Computed values

When 1T-PtS₂ (scheme: MBD-FI, parts: layers) is calculated with HSE06+TS (on r²SCAN+rVV10's structures), the exfoliation energy from HSE06 with the Tkatchenko–Scheffler correction is 22.2 meV/Å².
We ran HSE06+TS (on r²SCAN+D3's structures) on CdI2-type SiS₂ in No. 164 (scheme: MBD, parts: layers) and found that its exfoliation energy from HSE06 with the Tkatchenko–Scheffler correction is 20.7 meV/Å².